Computed values

We ran AK13 on CdAlPS (R3m) and found that its mean electron mass is 0.33 electron masses. We ran rSCAN on CuGeTiZn (Pmmm) and found that its density of states within about 0.2 eV of the Fermi level is 0.345 states/eV per atom and its mean Fermi velocity is 5.615 10⁵ m/s. We ran DFT (LDA) on CuNiTa (P6_3/mmc) (on the lattice of TaIrNi) and found that its density of states within about 0.2 eV of the Fermi level is 0.726 states/eV per atom and its largest spin moment on one atom is 0.000 μB. We ran WC on YZrSb (I4/mmm) and found that its volume is 24.6 Å³ per atom.